Compound & Space group & System & Method & Remark & Formation energy per atom [eV/atom] \\
\hline
Sn2ZnO3 & P2_1/m, #11 & - & rev-vdW-DF2 & - & -1.34 \\
MgZnHfO4 & Cm, #8 & - & r²SCAN+rVV10 & doubtful: it includes the strain energy of another functional's geometry & -2.98 \\
LaLuSe3 & Pnma, #62 & - & MACE-MPA-0+D3(BJ) (machine-learned potential) & - & -2.01 \\
Co4CuAl5 & P4/mmm, #123 & - & MS-PBEl & doubtful: it includes the strain energy of another functional's geometry & -0.57 \\
ZnTiP2O8 & C2/m, #12 & - & PBEsol & - & -2.39 \\
Li4ZrS4 & I-42m, #121 & - & WC & - & -1.39 \\
HfInS2 & R-3m, #166 & - & PET-OMat-S (machine-learned potential) & - & -1.16 \\
Hf6Al2PN & C2/m & - & PBEsol & - & -0.84 \\
CdCrF6 & R-3 & - & r²SCAN-L & doubtful: it includes the strain energy of another functional's geometry & -2.50 \\
Si4CSn3 & R3m, #160 & - & LDA & doubtful: it includes the strain energy of another functional's geometry & 0.58 \\
La4PtSeS2 & Imma, #74 & Imma ordering, 62% unlike pairs & HSE06 & doubtful: it includes the strain energy of another functional's geometry & -2.01 \\
Au4Cu3Hg & I4/mmm, #139 & - & MACE-MPA-0 (machine-learned potential) & - & 0.01 \\
AgCuHgGeTe4 & C2, #5 & ordered, space group C2 & PET-OMat-S (machine-learned potential) & - & -0.07 \\
Fe11Si & Cmmm, #65 & ferromagnetically ordered & PBEsol & - & -0.12 \\
C2H7N3S2 & P-1 & - & rVV10 & - & -0.04 \\
VSn4S10 & P-3m1, #164 & - & HSE06 & doubtful: it includes the strain energy of another functional's geometry & -0.48 \\